First-principles data

According to r2SCAN+D4, orthorhombic BiO(IO$_{3}$) (bismuth oxyiodate) [Pca2$_{1}$, No. 29] has a mass density of 7.47 g cm⁻³ and an energy relative to competing phases of -41 meV per atom. According to r2SCAN+rVV10 with the gap of HSE06, with independent particles, tetragonal ordered Mg$_{0.5}$Cd$_{0.5}$Se [P-4m2, No. 115] has a film extinction coefficient at 633 nm of 0.00 and a 633 nm refractive index (RI) of the film of 2.39. At the Boltzmann equation in r2SCAN+rVV10 level, trigonal NiHfCl$_{6}$ [P-31c, No. 163] (remark: without scattering by spins) shows a κ$_{L}$,max/κ$_{L}$,min (r2SCAN+vdW, 300 K) of 3.91, a lattice thermal conductivity along the least conductive direction at 300 K (BTE, r2SCAN) of 0.77 W/(m·K) and a κ$_{l}$,avg (300 K, phonon BTE, r2SCAN) of 2.27 W/(m·K). At the HSE06 hybrid DFT level, CuMg2InSe4 [I-4] shows a computed electronic band gap of 1.9 eV. At the r2SCAN+rVV10 level, rhombohedral ordered CaTe$_{0.25}$Se$_{0.75}$ [R3m, No. 160] shows a lattice thermal conductivity along the most conductive direction at 300 K (BTE, r2SCAN) of 2.85 W/(m·K). At the r2SCAN+rVV10 level, orthorhombic In$_{4}$Se$_{3}$ (tetraindium triselenide) [Pnnm, No. 58] shows a volume per atom of 28 Å³/atom. According to r2SCAN meta-GGA, tetragonal Sc$_{4}$AsSe$_{3}$ [I4/mmm, No. 139] has a volume per atom of 20 Å³/atom. According to r2SCAN meta-GGA, the triclinic MgGaF$_{5}$(101) surface [P1, No. 1] has a surface energy per unit area of 0.7 J m⁻².